DFT results

GFN1-xTB (tight binding) gives ordered Sn0.5Ge0.5 (space group R3m, no. 160) (under biaxial strain of +0.5% in the (0001) plane) a volume per atom of 28.6 Å³ per atom.